DFT results

Crystal & Space group & System & Method & Electronic density of states near the Fermi level (within about 0.4 eV) [states/eV per atom] \\
\hline
L12 Pt3Ag & Pm-3m & Li substituting for Pt, 8.33% Li & DFT-PBEsol & 0.861 \\